{"compound": "Pb hopping along Si²⁺-S(for O)-Si⁴⁺ at a rough Si(001)/SiO2 interface (across 26: Si-O-Si 159°)", "method": "PET-MAD (a learned potential)", "formation energy referenced to the atom in crystalline Si [eV]": 0.547, "hop reaction energy (EFS − EIS) [eV]": 0.217}
{"compound": "selenium dopant replacing silicon at film site 4, next to 6 Ti and 1 Si atoms, in sample 6 of an amorphous Ti0.50Si0.50 contact to silicon", "method": "a tunnelling model on HSE06 with spin–orbit coupling", "log₁₀[ρc/(Ω cm²)]": -9.25}
{"compound": "a Σ5(210) grain boundary in Cu with C in hole 1 and its roomy atom taken out, in a 2-fold cell", "method": "PET-MAD (a learned potential)", "energy of segregation per defect [eV]": -0.402, "specific grain-boundary energy [J m⁻²]": 1.19, "excess volume Vex [Å]": 0.761}
{"compound": "O hopping along Ge(for Si⁰)-Si²⁺-CH2(for O) at a Si(001)/SiO2 interface, model A (entry 10: Si-Si 2.37 Å, Si-O-Si 138°) at +3.0% strain", "method": "PET-MAD (a learned potential)", "hop reaction energy (EFS − EIS) [eV]": 0.946, "migration barrier height ΔEm [eV]": 3.51}